Q: What does r2SCAN+rVV10 give for the band of the bend of OH bonded to Si (mixed with the Si-O stretch of OH bonded to Si; motion of the slab's own bonds; one mode per cell) at the reacting site before the step O-H* + RuCp2 → O-Ru(C5H5)* + CpH on (101)-oriented alpha-cristobalite SiO2 with 4.9 Q3 Si-OH surface sites per nm² (simulation cell of 1.6 nm²) (remark: not checked against measurements)?
A: The per-cell infrared absorption intensity for light polarized normal to the surface is 2.2 km/mol.